Compound & Symmetry & System & Functional & avg. NN distance r$_{NN}$ [Å] & Average Nb-site bond length (4 nearest neighbors) [Å] \\
\hline
GaNbO4 & I-4 & on the lattice of GaVO4 & GGA-PBEsol & 1.820 & 1.835 \\